Relaxed structures from a DFT study of these cases:
- an O vacancy with Mg in place of Hf beside it near the interface of amorphous HfO2 on amorphous SiO2
- an O vacancy near the interface of amorphous HfO2 on amorphous SiO2

They can include metastable forms and reference structures, such as a clean host or a free molecule. Learned potentials proposed many of the starting structures, and made any amorphous part.

A periodic cell (Hf39MgO149Si35, charge +4), relaxed in r2SCAN:
224
Lattice="11 0 0 0 11 0 0 0 24.3671" pbc="T T T"
Hf 8.039 7.336 0.063
Si 8.015 2.239 0.238
O 6.931 3.476 0.181
Hf 3.239 10.642 0.213
O 1.19 3.276 0.52
O 0.816 8.487 0.534
Hf 4.278 7.508 0.818
O 7.275 1.027 1.109
O 9.296 2.813 1.103
Hf 10.564 4.601 1.088
O 1.53 0.175 1.334
O 8.729 5.771 1.301
O 6.181 8.016 1.292
Hf 10.756 10.121 1.252
O 8.921 8.774 1.473
Hf 7.05 9.889 1.532
O 3.982 0.813 1.799
O 3.416 9.215 1.842
Hf 2.319 2.048 1.883
O 9.697 0.299 2.446
O 0.495 5.856 2.37
O 3.354 6.623 2.375
O 4.061 3.304 2.494
Hf 5.579 1.884 2.759
O 0.353 2.122 2.897
O 7.279 2.983 2.944
Hf 7.779 4.992 2.926
O 0.181 8.943 2.988
O 5.695 10.731 2.993
Hf 9.128 2.001 3.21
Hf 1.595 7.495 3.196
O 1.167 3.321 3.282
O 9.65 4.186 3.253
O 5.896 5.557 3.411
O 7.594 9.344 3.45
Hf 3.61 10.389 3.501
Hf 3.983 5.075 3.611
Hf 9.326 8.351 3.648
O 2.491 1.038 3.794
O 8.2 6.662 4.062
Hf 0.147 5.02 4.432
O 2.788 8.627 4.449
O 8.1 0.711 4.518
O 2.117 5.838 4.481
O 5.351 1.657 4.697
O 10.886 7.082 4.674
Hf 6.555 10.254 4.946
Hf 1.163 1.979 5.044
O 3.651 3.759 5.144
O 9.951 2.421 5.18
O 7.368 4.411 5.297
O 4.532 10.217 5.3
O 6.086 8.27 5.432
O 4.476 6.225 5.496
Hf 6.607 6.312 5.483
O 0.263 0.212 5.557
O 9.284 9.039 5.564
O 1.166 3.873 5.827
O 9.941 5.194 6.061
Hf 4.123 8.316 6.109
Hf 9.255 0.253 6.151
Hf 4.355 2.257 6.393
Hf 8.728 3.613 6.445
O 2.421 1.358 6.481
Hf 2.721 5.146 6.519
Hf 10.029 7.275 6.598
O 7.35 10.575 6.795
O 8.005 6.727 6.959
O 8.433 1.78 7.205
O 0.407 8.65 7.191
Hf 1.292 10.745 7.26
O 2.786 9.45 7.366
O 6.02 2.887 7.466
O 0.947 5.976 7.535
O 3.299 6.896 7.597
O 4.769 0.693 7.747
O 3.632 3.844 7.701
O 10.392 0.03 7.995
O 5.035 8.746 7.997
O 5.793 5.778 8.201
Hf 6.789 0.989 8.265
O 8.94 4.191 8.438
Hf 1.659 7.781 8.512
O 0.815 3.066 8.586
Hf 7.751 6.081 8.934
O 9.779 6.802 8.913
Hf 4.036 10.29 9.037
O 2.145 0.394 9.055
Hf 5.132 3.914 9.183
Hf 0.021 4.728 9.161
Hf 4.799 7.209 9.435
O 8.547 1.095 9.645
O 6.162 10.463 9.564
O 6.887 7.645 9.729
O 3.15 8.462 9.728
O 6.311 2.278 9.841
O 0.466 9.153 9.844
Hf 10.199 10.921 9.949
Hf 1.899 2.182 10.057
O 1.057 6.45 10.065
O 3.815 2.723 10.152
O 6.927 4.646 10.169
Hf 8.181 3.046 10.314
O 3.837 5.619 10.341
O 9.089 9.31 10.611
Hf 10.403 7.663 10.706
O 9.803 4.196 10.79
O 0.067 1.473 10.919
O 1.255 4.022 10.906
Hf 7.079 9.345 10.944
O 5.127 8.428 11.211
O 4.013 10.774 11.153
O 8.788 6.679 11.511
Mg 4.419 1.685 11.741
Hf 2.178 5.654 11.723
Si 4.212 9.457 12.086
O 7.547 10.945 12.062
O 2.465 1.939 12.194
O 8.62 2.378 12.262
Hf 10.693 3.052 12.337
O 0.6 7.035 12.403
O 6.052 2.025 12.659
O 2.912 8.799 12.771
Si 7.465 1.324 12.904
O 7.202 8.194 12.857
Si 8.325 6.994 13.012
O 3.353 6.099 13.231
O 0.98 4.394 13.35
O 5.243 9.836 13.325
Si 1.879 1.51 13.654
O 0.293 1.785 13.709
O 9.539 7.739 13.783
O 7.749 5.782 13.897
Si 0.116 7.437 13.937
O 2.171 10.959 13.861
Si 6.195 8.749 14.079
Si 2.278 9.414 14.151
O 9.7 4.174 14.355
O 0.824 8.786 14.391
O 7.791 1.003 14.452
Si 4.327 6.169 14.503
O 5.388 7.425 14.474
O 5.081 4.734 14.608
O 2.713 2.28 14.804
Si 0.254 4.668 14.798
O 0.373 6.262 14.998
Si 8.338 4.823 15.079
O 7.197 9.475 15.111
O 3.202 9.153 15.434
O 7.216 3.806 15.641
Si 7.849 10.898 15.633
Si 5.601 3.905 15.908
O 3.544 6.348 15.916
O 4.952 2.43 16.077
Si 3.403 1.975 16.241
O 0.587 3.921 16.157
O 9.364 10.852 16.206
O 8.904 5.686 16.315
O 3.19 0.446 16.683
O 6.975 0.318 16.919
O 0.419 1.353 16.919
Si 3.435 9.872 16.866
O 5.107 4.719 17.244
Si 0.984 2.841 17.311
Si 4.315 6.148 17.331
O 4.972 9.742 17.267
O 2.598 2.839 17.357
Si 10.104 0.569 17.472
O 5.523 7.21 17.518
Si 9 5.708 17.936
O 2.582 9.096 17.992
Si 6.263 10.34 17.985
O 9.225 1.693 18.269
O 10.342 6.472 18.392
O 7.136 9.037 18.413
O 8.888 4.226 18.533
O 3.259 6.497 18.504
O 7.786 6.505 18.572
O 10.415 10.444 18.593
O 0.313 3.237 18.731
Si 6.595 7.534 18.686
Si 9.742 2.996 19.102
Si 2.68 7.913 19.102
O 5.96 0.189 19.313
O 1.231 7.659 19.695
Si 10.716 7.171 19.8
Si 9.846 10.087 20.073
O 5.97 7.295 20.158
O 9.819 8.475 20.18
O 3.636 8.4 20.336
O 8.374 10.682 20.367
Si 6.939 0.386 20.578
O 9.54 2.835 20.709
O 7.093 1.962 20.852
O 10.505 6.081 21.002
Si 4.72 7.511 21.153
O 10.836 10.772 21.17
O 3.978 6.147 21.619
Si 8.241 2.743 21.67
O 6.203 10.732 21.859
O 7.712 4.205 22.124
O 1.013 7.44 22.52
O 5.352 8.292 22.458
Si 0.324 0.236 22.62
O 0.876 1.779 22.607
Si 10.662 6.486 22.56
O 2.533 4.013 22.67
O 5.128 4.106 22.779
Si 3.81 5.047 22.81
Si 6.078 9.642 23.001
O 1.64 10.207 22.991
O 8.487 1.925 23.081
O 9.403 7.347 23.079
Si 6.607 4.49 23.282
Si 1.877 2.752 23.445
Si 1.564 8.568 23.489
O 10.798 5.276 23.641
O 6.706 6.02 23.764
O 3.159 8.57 23.806
O 7.454 9.287 23.792
O 10.325 10.896 23.827
O 2.974 1.733 24.128
O 3.779 5.869 24.202
O 5.231 10.257 24.275

A periodic cell (Hf39MgO149Si35, charge +4), relaxed in r2SCAN:
224
Lattice="11 0 0 0 11 0 0 0 24.3671" pbc="T T T"
O 6.942 3.466 0.117
Hf 8.08 7.338 0.103
Si 8.079 2.294 0.221
Hf 3.274 10.659 0.223
O 1.26 3.297 0.532
O 0.895 8.548 0.483
Hf 4.328 7.519 0.838
O 7.332 1.083 1.107
O 9.331 2.881 1.117
Hf 10.636 4.621 1.116
Hf 10.818 10.186 1.168
O 1.59 0.233 1.317
O 6.226 8.002 1.267
O 8.993 8.878 1.374
O 8.793 5.93 1.532
Hf 7.061 9.915 1.469
O 4.02 0.83 1.828
Hf 2.38 2.08 1.915
O 3.397 9.213 1.861
O 0.693 5.811 2.32
O 9.768 0.344 2.377
O 3.49 6.637 2.43
O 4.142 3.338 2.548
Hf 5.681 1.907 2.699
O 0.423 2.105 2.898
O 0.263 9.012 2.888
O 5.739 10.705 2.941
O 7.339 3.081 2.972
Hf 9.168 2.014 3.174
Hf 7.927 5.064 3.217
Hf 1.686 7.574 3.164
O 1.254 3.27 3.343
O 9.789 4.181 3.302
O 7.566 9.196 3.32
Hf 9.38 8.349 3.414
Hf 3.665 10.403 3.513
Hf 4.097 5.108 3.694
O 6.026 5.578 3.674
O 2.547 1.032 3.898
O 8.063 0.678 4.352
Hf 0.325 5.054 4.39
O 8.396 6.731 4.362
O 10.959 7.12 4.426
O 2.23 5.881 4.534
O 2.787 8.679 4.483
O 5.389 1.622 4.596
Hf 6.615 10.13 4.86
Hf 1.186 1.92 5.119
O 10.033 2.281 5.152
O 3.876 3.81 5.278
O 9.319 9.157 5.285
O 4.61 10.198 5.282
O 7.691 4.466 5.459
O 6.118 8.194 5.491
O 4.481 6.258 5.594
O 0.312 0.137 5.673
O 1.296 3.868 5.769
Hf 6.579 6.231 5.769
Hf 9.203 0.318 6.025
O 10.195 5.33 6.081
Hf 9.837 7.347 6.213
Hf 4.136 8.351 6.193
Hf 4.466 2.12 6.287
Hf 9.108 3.605 6.586
Hf 2.809 5.113 6.577
O 2.445 1.569 6.678
O 7.296 10.648 6.686
O 8.079 6.878 7.087
O 0.488 8.092 7.073
O 8.434 1.814 7.151
Hf 0.838 10.13 7.294
O 5.99 2.863 7.366
O 2.757 9.571 7.498
O 4.888 0.562 7.622
O 3.307 6.901 7.592
O 9.822 10.364 7.759
O 3.497 3.649 7.896
O 0.092 3.063 7.993
O 1.298 5.538 7.988
O 5.938 5.714 7.974
O 5.077 8.69 8.022
Hf 6.827 0.999 8.254
O 8.852 4.276 8.465
Hf 1.928 2.254 8.605
Hf 1.658 7.464 8.702
O 0.915 0.507 8.752
Hf 5.325 3.972 9.004
Hf 7.893 6.107 8.983
Hf 4.072 10.301 9.058
Hf 10.876 4.633 9.2
O 9.89 6.54 9.217
Hf 4.858 7.202 9.412
O 8.495 1.16 9.643
O 3.407 1.309 9.569
O 0.44 8.994 9.552
O 6.135 10.447 9.614
O 6.153 2.323 9.831
O 6.898 7.617 9.76
O 3.186 8.284 9.765
Hf 10.097 10.864 9.763
O 4.03 5.317 10.145
O 6.95 4.7 10.161
O 1.512 3.608 10.294
O 1.138 6.343 10.475
Hf 8.046 2.979 10.565
O 9.063 9.311 10.671
O 9.931 3.746 10.86
Hf 10.434 7.739 10.887
Hf 7.051 9.298 11.024
O 10.851 0.942 11.184
O 3.821 10.421 11.19
O 5.122 8.209 11.304
Mg 3.953 1.341 11.495
Hf 2.416 5.199 11.525
O 8.945 6.7 11.809
Hf 0.326 2.642 11.954
O 7.294 10.96 12.081
Si 4.153 9.201 12.189
O 2.377 2.114 12.342
O 7.826 2.503 12.422
O 0.396 7.851 12.559
O 5.377 1.593 12.746
Si 6.925 1.262 12.982
O 1.002 4.473 12.979
O 3.473 5.928 12.995
O 7.273 8.243 12.966
O 2.93 8.636 13.069
Si 8.401 7.068 13.275
O 5.226 9.736 13.322
Si 1.946 1.524 13.831
O 0.383 1.937 13.819
O 2.163 10.943 13.86
O 7.709 5.869 14.091
Si 0.073 7.685 14.131
Si 6.16 8.693 14.137
O 9.676 4.231 14.233
O 9.46 7.821 14.246
Si 4.32 6.067 14.367
O 5.364 7.329 14.385
Si 2.325 9.433 14.367
O 7.343 0.947 14.508
Si 0.248 4.676 14.472
O 5.058 4.636 14.589
O 0.473 6.25 14.726
O 2.849 2.236 14.933
O 0.92 8.832 14.877
Si 8.398 4.788 15.099
O 7.026 9.426 15.278
O 3.373 9.371 15.593
O 7.229 3.823 15.695
O 3.464 6.336 15.732
Si 7.599 10.918 15.713
O 0.713 3.939 15.82
Si 5.622 3.956 15.959
O 9.141 0.012 16.214
O 4.96 2.523 16.335
Si 3.412 2.069 16.439
O 9.104 5.487 16.368
O 0.281 1.489 16.851
O 6.73 0.341 16.998
O 3.131 0.576 16.959
Si 0.877 2.999 17.129
Si 3.338 9.996 17.086
O 5.121 4.913 17.196
Si 4.224 6.277 17.17
Si 9.97 0.71 17.434
O 2.48 2.982 17.397
O 5.365 7.428 17.351
O 4.738 9.834 17.818
Si 8.921 5.739 17.945
O 2.318 9.151 18.007
O 7.628 6.616 18.189
Si 6.157 10.442 18.191
O 9.123 1.839 18.265
O 3.16 6.588 18.341
O 0.129 3.528 18.469
O 10.2 6.557 18.465
Si 6.467 7.615 18.54
O 7.053 9.125 18.505
O 10.318 10.575 18.542
O 8.677 4.373 18.762
Si 9.665 3.144 19.074
Si 2.574 7.938 19.06
O 6.011 0.35 19.493
O 1.197 7.575 19.745
Si 10.649 7.222 19.852
O 5.871 7.212 19.99
Si 9.881 10.197 20.058
O 9.845 8.588 20.203
O 3.585 8.418 20.254
O 8.439 10.792 20.472
Si 7.031 0.537 20.708
O 9.679 2.907 20.694
O 7.21 2.115 20.915
O 10.425 6.143 21.058
Si 4.701 7.553 21.05
O 10.969 10.855 21.081
O 3.968 6.228 21.624
Si 8.407 2.853 21.695
O 6.307 10.934 22.022
O 7.875 4.308 22.162
O 5.404 8.421 22.257
Si 0.438 0.28 22.549
O 1.079 7.426 22.519
O 0.999 1.816 22.585
Si 10.689 6.529 22.602
O 2.614 4.051 22.69
O 5.221 4.19 22.671
Si 3.883 5.098 22.791
O 1.739 10.229 22.941
Si 6.114 9.684 22.975
O 8.646 2.008 23.093
Si 6.683 4.526 23.246
O 9.482 7.427 23.16
Si 1.65 8.585 23.443
Si 1.972 2.783 23.459
O 10.799 5.302 23.672
O 10.415 10.937 23.732
O 6.778 6.037 23.774
O 3.24 8.579 23.787
O 7.468 9.261 23.765
O 3.067 1.768 24.149
O 3.882 5.881 24.207
O 5.271 10.226 24.303

A periodic cell (Hf39MgO149Si35, charge +4), relaxed in r2SCAN:
224
Lattice="11 0 0 0 11 0 0 0 24.3671" pbc="T T T"
Hf 7.952 7.334 0.073
Si 7.89 2.289 0.206
Hf 3.16 10.688 0.228
O 6.921 3.627 0.251
O 0.545 8.594 0.42
O 1.086 3.234 0.629
O 6.928 1.144 0.95
Hf 4.243 7.577 0.879
O 9.246 2.72 1.027
Hf 10.518 4.643 1.066
O 8.669 5.729 1.232
O 1.468 0.148 1.328
O 6.168 8.053 1.312
Hf 10.685 10.196 1.29
O 8.919 8.613 1.481
Hf 7.201 9.992 1.533
O 3.862 0.771 1.876
O 3.288 9.172 1.931
O 9.004 0.12 2.031
Hf 2.134 2.017 2.055
O 4.09 3.234 2.4
O 0.546 5.825 2.372
O 3.339 6.643 2.469
Hf 5.595 1.837 2.564
Hf 7.716 4.862 2.846
O 7.32 2.869 2.92
O 5.72 10.684 2.913
O 0.216 1.525 2.994
O 0.179 8.974 2.998
Hf 9.259 1.897 3.091
O 9.691 4.162 3.065
O 5.826 5.418 3.344
Hf 1.623 7.514 3.333
Hf 3.892 4.928 3.495
Hf 9.312 8.233 3.534
O 7.647 9.335 3.483
Hf 3.65 10.351 3.529
O 1.629 3.473 3.566
O 2.544 0.946 3.939
O 8.143 6.611 3.918
Hf 0.208 4.85 4.317
O 8.362 0.666 4.52
O 5.547 1.528 4.596
O 2.151 5.812 4.625
O 10.876 6.989 4.575
O 2.799 8.651 4.596
Hf 6.578 10.343 4.869
Hf 1.132 1.911 4.995
O 10.162 2.761 5.026
O 3.97 3.806 5.219
O 7.487 4.427 5.17
Hf 6.665 6.326 5.369
O 6.144 8.326 5.397
O 4.566 10.281 5.38
O 4.56 6.334 5.506
O 9.312 8.898 5.545
O 0.253 0.192 5.631
O 1.384 3.76 6.064
O 10.118 5.157 6.09
Hf 4.6 2.158 6.225
Hf 4.261 8.378 6.197
Hf 9.27 10.921 6.202
Hf 8.817 3.587 6.352
Hf 3.008 5.258 6.486
Hf 10.108 7.219 6.508
O 2.505 1.373 6.627
O 7.267 10.64 6.751
O 8.065 6.677 6.861
O 0.644 8.494 7.04
O 8.695 1.703 7.098
O 6.193 2.806 7.319
O 0.797 3.301 7.319
Hf 1.222 10.503 7.282
O 1.196 5.929 7.462
O 3.69 3.743 7.738
O 3.514 6.886 7.662
O 2.918 9.488 7.763
O 10.251 10.563 7.944
O 4.736 0.818 7.968
O 5.228 8.693 8.048
O 5.937 5.661 8.161
Hf 7.061 1.099 8.291
O 9.05 4.192 8.339
Hf 2.459 2.277 8.625
Hf 1.803 7.653 8.551
Hf 0.028 4.773 8.773
O 9.889 6.741 8.777
Hf 7.868 6.017 8.858
O 1.398 0.575 9.014
Hf 4.49 10.247 9.103
Hf 5.332 3.864 9.255
Hf 5.008 7.136 9.389
O 6.51 10.479 9.491
O 8.821 1.19 9.579
O 1.205 3.362 9.684
O 0.649 9.005 9.749
O 6.519 2.3 9.846
O 7.034 7.561 9.78
Hf 10.475 10.901 9.945
O 3.86 2.578 10.012
O 1.047 6.23 9.962
O 3.155 7.787 10.086
O 7.16 4.619 10.168
O 4.316 5.413 10.331
Hf 8.38 2.995 10.554
Hf 10.528 7.572 10.666
O 9.315 9.327 10.7
O 10.107 4.11 10.779
Hf 7.298 9.348 10.96
O 5.19 8.654 11.08
O 4.046 10.828 11.079
O 10.793 1.298 11.305
Hf 2.699 6.162 11.506
O 8.934 6.63 11.511
Hf 0.666 3.105 11.66
Mg 4.043 1.722 11.756
O 2.027 4.466 12.032
Si 4.258 9.575 12.123
O 7.384 10.92 12.139
O 0.783 7.139 12.263
O 8.045 2.469 12.386
O 2.212 1.755 12.45
O 2.808 9.319 12.806
O 5.588 1.784 12.879
O 7.341 8.143 12.868
Si 7.105 1.281 12.998
Si 8.441 6.894 13.02
O 3.609 6.662 13.186
O 5.284 9.713 13.393
Si 0.292 7.067 13.833
O 9.717 7.454 13.847
Si 1.634 1.507 13.939
O 0.499 2.788 13.921
O 7.758 5.702 13.851
Si 6.353 8.723 14.112
O 1.155 10.959 14.091
Si 2.002 9.554 14.222
O 0.485 5.531 14.355
O 7.55 1.031 14.54
Si 4.371 6.391 14.572
O 1.072 8.273 14.56
O 4.83 4.83 14.66
O 5.644 7.419 14.702
O 9.397 3.923 14.761
Si 10.988 4.07 14.897
O 2.667 1.877 15.085
O 7.36 9.475 15.109
Si 8.183 4.893 15.208
O 3.05 9.686 15.427
Si 7.852 10.933 15.67
O 6.982 4.032 15.832
O 3.51 6.662 15.932
Si 5.378 4.027 15.973
O 9.4 0.014 16.154
O 4.882 2.503 16.161
O 8.745 5.913 16.336
O 0.474 3.88 16.398
Si 3.415 1.951 16.523
O 7.04 0.211 17.035
Si 3.458 9.96 16.959
O 0.474 1.322 17.089
O 5.025 9.638 17.116
O 3.377 0.534 17.258
O 4.777 4.786 17.285
Si 4.103 6.254 17.395
Si 10.069 0.606 17.518
Si 0.971 2.824 17.533
O 2.575 2.918 17.513
O 5.351 7.198 17.773
Si 8.921 5.812 17.946
O 2.615 9.096 18.011
Si 6.232 10.223 18.012
O 9.194 1.753 18.274
O 9.002 4.288 18.419
O 10.204 6.679 18.392
O 2.98 6.506 18.523
O 7.072 8.937 18.534
O 10.255 10.435 18.616
O 7.647 6.377 18.718
Si 6.502 7.456 18.869
O 0.305 3.17 18.961
Si 9.687 3.041 19.141
Si 2.565 7.955 19.163
O 5.806 0.075 19.312
O 1.085 7.876 19.724
Si 10.597 7.297 19.831
Si 9.702 10.153 20.12
O 9.665 8.548 20.291
O 5.929 7.264 20.363
O 3.565 8.359 20.389
O 8.236 10.763 20.382
Si 6.761 0.381 20.58
O 9.319 2.902 20.708
O 6.865 1.973 20.808
O 10.445 6.136 20.97
O 10.703 10.877 21.18
Si 4.622 7.5 21.274
Si 8.003 2.772 21.631
O 3.865 6.146 21.732
O 6.069 10.717 21.88
O 7.49 4.234 22.091
Si 10.595 6.515 22.543
O 0.94 7.482 22.498
Si 0.25 0.302 22.625
O 0.799 1.841 22.637
O 5.215 8.307 22.582
O 2.41 4.055 22.802
O 4.987 4.097 22.926
Si 3.69 5.07 22.944
O 1.564 10.261 22.944
O 8.263 1.953 23.033
O 9.3 7.321 23.058
Si 5.985 9.662 23.064
Si 6.479 4.552 23.317
Si 1.795 2.756 23.54
Si 1.438 8.637 23.468
O 10.78 5.3 23.605
O 6.562 6.089 23.746
O 7.403 9.343 23.811
O 3.005 8.607 23.899
O 10.272 10.979 23.852
O 2.9 1.734 24.175
O 3.684 5.915 24.319
O 5.125 10.258 24.32

A periodic cell (Hf39MgO149Si35, charge +1, net moment 1 μB), relaxed in r2SCAN:
224
Lattice="11 0 0 0 11 0 0 0 24.3671" pbc="T T T"
O 6.999 3.65 0.066
Hf 8.037 7.316 0.148
Si 7.967 2.336 0.163
Hf 3.294 10.759 0.191
O 0.739 8.722 0.516
O 1.238 3.223 0.609
O 6.992 1.216 0.904
Hf 4.311 7.592 0.909
O 9.285 2.756 1.06
Hf 10.564 4.579 1.105
O 1.612 0.255 1.211
O 6.231 7.977 1.251
O 9.021 8.668 1.415
Hf 10.796 10.372 1.35
O 8.728 5.762 1.46
Hf 7.235 10.021 1.481
O 3.932 0.845 1.883
O 3.349 9.207 1.933
O 8.978 0.095 1.985
Hf 2.169 2.029 2.124
O 0.655 5.769 2.288
O 4.148 3.344 2.515
O 3.443 6.648 2.483
Hf 5.63 1.912 2.623
O 0.152 1.325 2.879
O 5.804 10.719 2.906
O 7.351 2.964 2.966
O 0.231 9.111 2.981
Hf 9.224 1.826 3.099
O 9.808 4.049 3.215
Hf 7.899 4.923 3.203
Hf 1.679 7.632 3.247
O 7.541 9.104 3.331
Hf 9.352 8.271 3.416
Hf 3.735 10.39 3.526
O 1.523 3.347 3.562
Hf 4.025 5.041 3.673
O 5.982 5.478 3.651
O 2.498 0.886 3.953
Hf 0.379 4.938 4.271
O 8.364 6.642 4.29
O 8.17 0.555 4.388
O 10.954 7.078 4.373
O 5.306 1.582 4.547
O 2.788 8.67 4.546
O 2.2 5.886 4.622
Hf 6.666 10.088 4.847
Hf 1.105 1.809 5.084
O 10.024 2.209 5.143
O 3.854 3.818 5.314
O 9.307 9.06 5.335
O 4.669 10.137 5.287
O 7.678 4.407 5.392
O 6.158 8.159 5.514
O 4.484 6.27 5.609
Hf 6.587 6.202 5.702
O 0.308 0.034 5.822
O 1.259 3.77 5.901
O 10.211 5.248 5.935
Hf 9.231 0.241 6.098
Hf 9.907 7.261 6.194
Hf 4.181 8.334 6.245
Hf 4.429 2.072 6.256
Hf 9.117 3.563 6.508
Hf 2.803 5.14 6.59
O 2.437 1.542 6.658
O 7.302 10.615 6.696
O 8.122 6.805 7.037
O 0.508 8.015 7.126
O 8.473 1.777 7.186
O 5.993 2.833 7.31
O 2.769 9.593 7.55
Hf 0.805 10.04 7.482
O 4.92 0.52 7.583
O 3.338 6.858 7.667
O 0.096 3.096 7.752
O 3.484 3.646 7.891
O 1.248 5.514 7.949
O 5.957 5.713 7.947
O 9.761 10.344 7.899
O 5.121 8.65 8.051
Hf 6.825 0.974 8.191
O 8.904 4.324 8.322
Hf 1.942 2.206 8.623
O 0.798 0.555 8.848
Hf 1.702 7.361 8.807
Hf 5.284 3.99 8.897
Hf 7.899 6.038 8.922
Hf 4.134 10.305 9.04
Hf 10.841 4.593 9.213
O 9.878 6.501 9.249
O 3.387 1.26 9.514
Hf 4.881 7.201 9.452
O 0.52 8.942 9.543
O 6.249 10.462 9.611
O 8.382 1.252 9.747
O 5.923 2.293 9.799
O 6.965 7.544 9.821
O 3.224 8.269 9.833
Hf 10.029 10.992 9.86
O 1.419 3.545 10.138
O 6.942 4.608 10.122
O 4.052 5.247 10.148
O 1.142 6.178 10.493
O 9.126 9.289 10.628
Hf 7.679 2.846 10.825
O 9.655 3.751 10.795
Hf 10.46 7.707 10.856
Hf 7.112 9.3 10.995
O 4.068 10.579 11.181
O 10.763 1.094 11.296
Mg 4.445 1.554 11.268
O 5.202 8.268 11.305
Hf 2.458 4.793 11.564
O 9.047 6.691 11.923
Si 4.253 9.313 12.144
O 7.612 10.789 12.244
O 6.204 2.008 12.265
O 2.978 2.627 12.277
Hf 10.505 2.685 12.359
O 0.456 7.951 12.488
O 8.564 2.218 12.692
O 0.853 4.461 12.936
O 2.976 8.76 12.948
Si 7.337 1.139 13.042
O 3.448 5.768 13.014
O 7.293 8.214 13.006
Si 8.485 7.139 13.347
O 5.3 9.79 13.341
O 2.513 0.185 13.566
Si 2.314 1.811 13.57
O 0.734 2.009 13.731
Si 0.158 7.852 14.054
Si 6.175 8.689 14.145
O 7.814 5.954 14.219
Si 2.401 9.685 14.168
O 9.724 4.238 14.276
O 9.546 7.962 14.261
Si 4.317 6.033 14.353
O 5.318 7.344 14.352
Si 0.305 4.806 14.469
O 7.248 0.927 14.628
O 5.149 4.655 14.636
O 0.533 6.39 14.666
O 0.965 9.112 14.678
O 3.065 2.368 14.875
Si 8.464 4.835 15.193
O 7.04 9.397 15.327
O 3.366 9.514 15.452
O 3.462 6.301 15.722
O 7.292 3.882 15.789
O 0.782 4.063 15.81
Si 7.647 10.87 15.789
Si 5.663 3.974 16.024
O 9.229 0.035 16.161
Si 3.468 2.115 16.41
O 5.046 2.517 16.411
O 9.259 5.488 16.425
O 0.295 1.58 16.8
O 3.069 0.635 16.902
Si 3.356 10.057 16.97
Si 0.919 3.074 17.097
O 6.944 0.285 17.167
O 5.096 4.907 17.24
Si 4.169 6.251 17.188
Si 10 0.784 17.403
O 2.52 3.041 17.353
O 5.249 7.428 17.458
O 4.802 9.938 17.583
O 2.405 9.146 17.907
Si 8.959 5.822 17.979
O 7.6 6.628 18.062
O 9.137 1.944 18.17
Si 6.15 10.403 18.242
O 3.025 6.523 18.303
O 0.161 3.584 18.447
O 10.193 6.696 18.504
Si 6.408 7.53 18.585
O 6.944 9.053 18.648
O 10.34 10.697 18.566
O 8.727 4.466 18.812
Si 9.688 3.201 19.047
Si 2.603 7.948 18.997
O 5.882 0.284 19.549
O 1.221 7.743 19.75
Si 10.684 7.34 19.893
O 5.905 7.032 20.049
O 3.699 8.389 20.125
Si 9.862 10.301 20.076
O 9.86 8.694 20.232
O 8.374 10.843 20.383
Si 6.961 0.547 20.709
O 9.644 2.893 20.651
O 7.146 2.135 20.818
O 10.482 6.226 21.062
Si 4.724 7.531 21.052
O 10.864 10.982 21.155
Si 8.338 2.871 21.621
O 3.9 6.285 21.678
O 7.81 4.342 22.024
O 6.336 10.97 22.075
O 5.404 8.48 22.204
Si 0.392 0.35 22.629
O 0.96 1.886 22.628
O 5.18 4.231 22.648
Si 10.672 6.555 22.642
O 1.043 7.479 22.616
O 2.578 4.112 22.797
Si 3.855 5.15 22.855
O 1.69 10.28 22.92
O 8.53 2.04 23.021
Si 6.123 9.693 23.009
Si 6.664 4.616 23.15
O 9.424 7.4 23.162
Si 1.986 2.784 23.523
Si 1.564 8.681 23.525
O 6.742 6.143 23.588
O 10.79 5.283 23.655
O 10.406 0.03 23.843
O 7.49 9.287 23.787
O 3.158 8.632 23.859
O 3.136 1.746 24.019
O 3.913 5.938 24.261
O 5.249 10.186 24.314
